Within PET-MAD-S 1.6 (machine-learned potential), Li₂RaPbSe₄ (space group I-42m) is found to have an energy of formation of -1.2 eV/atom.
Mg₄Cu₃AgSb₄ (space group P-43m) was studied in HSE06 hybrid DFT (remark: doubtful: it includes the strain energy of another functional's geometry), where its energy of formation equals -0.3 eV/atom.
Sc₃Bi₂Te (space group C2/m) was studied in PET-OMat-S (machine-learned potential), where its highest zone-centre vibration of the computed cell equals 195.1 cm⁻¹.
TiIrGe (space group F-43m) was studied in PET-MAD-S 1.6 (machine-learned potential), where its shear modulus (Hill average) equals 43.23 GPa, its Young's modulus (Hill average) equals 118.3 GPa, its elastic constant C11 equals 200.4 GPa, its elastic constant C12 equals 125.2 GPa, its elastic constant C44 equals 47.45 GPa and its Poisson's ratio (Hill average) equals 0.369.
BSiAsN₄ (space group R3) was studied in HSE06+BSE, where its binding energy of the lowest direct exciton equals 0.969 eV, its energy of the lowest bright exciton equals 4.726 eV and its refractive index at 589 nm with excitons equals 2.072.
Within r2SCAN meta-GGA, ScZrSnN (space group P6₃mc) is found to have a phonon-limited resistivity at 300 K of 23 μΩ cm.
Within HSE06 hybrid DFT, Ti₄Fe (space group I4/m) is found to have a lowest optical phonon at the zone centre (negative if imaginary) of -66.16 cm⁻¹.
Within WC, BeTe (space group F-43m) (+1.5% biaxial strain in the (111) plane) is found to have a calculated smallest direct gap of 3.277 eV. Experimentally, unstrained BeTe (F-43m) has a smallest direct gap of 4.1 eV (298 K).
Within DFT-LDA, TaWS₂Se₂ (space group P3m1) (remark: doubtful: it includes the strain energy of another functional's geometry) is found to have an energy of formation of -0.9 eV/atom.
Within evGW0@r2SCAN, Sc₂ZnSnO₆ (space group R3) ([0001] axis strained uniaxially by +1%) is found to have a calculated band gap of 5.3 eV.
Cd₃Ir₂Ag (space group P4/mmm) was studied in LAK, where its calculated band gap equals 0.0 eV.
ZrTiV2S8 (space group C2/m) was studied in OFR2 (remark: doubtful: it includes the strain energy of another functional's geometry), where its energy of formation equals -1.3 eV/atom.